[GGA-PBEsol] Ag at the [0001]-tilt Σ7 (21-30) symmetric grain boundary in hcp Ru, solute coverage of 1.64 nm⁻² (remark: the same calculation in r2SCAN missed its lab check): E_seg at the most stable site (reference: most stable site in bulk Ru, negative = bound) = -1.45 eV